Calculated properties

Formula; Space group; Case; Functional; Remark; Result
bare TiN(100) slab; -; "tricarbonyl(trimethylenemethane)ruthenium adsorbed on a full inhibitor layer of 3-hexyne (bound by hexyne → C6H9* + ½ H2; 2.8 per nm²), less one molecule per cell,, 1.78 nm² of surface per supercell"; rev-vdW-DF2//r²SCAN+rVV10; "not checked against measurements; its electronic state is in doubt"; E_ads of the molecule (negative = bound) -0.69 eV
alpha-quartz SiO₂; P3₂21, No. 154; carbon-for-oxygen substitution (CO), total magnetic moment 1 μB for q = +1 and 2 μB for q = 0, metastable configuration at q = 0; r²SCAN; "one charge is never the lowest (negative U); from an extrapolated curve; such values missed their lab check"; Franck–Condon shift dFC in charge state 0, from the geometry of charge state +1 2.64 eV